Calculated properties

Sb at the Sn position (SbSn) in Sn<sub>2</sub>GeSe<sub>6</sub> (space group No. 164) (1 in 8) was studied in rev-vdW-DF2, where its substitution energy equals 0.58 eV. The (010) surface of IrGe (space group Pnma) (3.6 Å film) was studied in PBEsol, where its work function equals 4.70 eV. Within PBE, the (010) surface of CdHgZnS3 (space group Cm) (4.1 Å film) is found to have an electron affinity of 4.00 eV. Within PBEsol, SnPtTe4 (space group P2/m) is found to have a density of states within about 0.4 eV of the Fermi level of 0.403 states/eV per atom. The (110) surface plane of M-NbYO<sub>4</sub> (9.6 Å film) was studied in PBE, where its surface energy equals 1.00 J/m². Within optB88-vdW, As at the Ge position (AsGe) in Pd<sub>2</sub>SrGe<sub>2</sub> (space group No. 139) (10% As) is found to have a density of states within about 0.4 eV of the Fermi level of 0.537 states/eV per atom. Within PBE, the (100) surface plane of HgGeSe<sub>2</sub> (space group No. 31) (3.9 Å film) is found to have an electron affinity of 5.23 eV. GaSb<sub>3</sub>SeTe<sub>5</sub> (space group No. 6) was studied in PBE+SOC (remark: doubtful: it includes the strain energy of another functional's geometry), where its energy of formation equals -0.16 eV per atom. GaAl<sub>3</sub>Ta<sub>2</sub>Sc<sub>2</sub>Si<sub>4</sub> (space group No. 5) was studied in PBE, where its mean distance from Ga to its 10 nearest neighbours equals 2.835 Å and its mean distance from Al to its 10 nearest neighbours equals 2.823 Å. Sc substituting for Hf (site 3 of 3) in Hf5Co4Ni (space group P4/mmm) (20% Sc) was studied in PBEsol (remark: doubtful), where its lattice constant c equals 15.62 Å. Sn4As3P (space group Pm-3m) was studied in PBEsol, where its density of states within about 0.4 eV of the Fermi level equals 0.368 states/eV per atom. A neutral Sr monovacancy (VSr) in TiZrSrBaO<sub>6</sub> (space group No. 216) (40-atom cell) was studied in r²SCAN, where its mean outward shift of the defect site's first shell of neighbours equals 0.125 Å and its largest shift of a host atom equals 0.126 Å. TiNb2N3 (space group Cmcm) was studied in PBEsol, where its volume equals 10.1 Å³ per atom. An atomically thin sheet of orthorhombic GeSe (3 layers) was studied in rev-vdW-DF2, where its cleavage energy equals 0.51 J/m². Within WC, the (11-20) surface of C2Si (space group P3m1) (5.9 Å film) (remark: doubtful: it includes the strain energy of another functional's geometry) is found to have a surface energy of 1.99 J/m². Within PET-OMAD-S (machine-learned potential), Cr3Si-type V<sub>3</sub>As is found to have a volume of 12.8 Å³ per atom.